intermetallic CaTi2Rh3 (P4/mmm, no. 123) was studied in r²SCAN, where its elongation of the equilibrium crystal habit equals 1, its ECS flatness equals 1.76, its area fraction of the dominant facet family in the Wulff shape equals 40.7 %, its area-weighted mean surface energy from the Wulff construction equals 1.29 J/m^2, its ΔEf (5 nm particle) equals -0.559 eV atom⁻¹ and its ECS sphericity equals 0.87.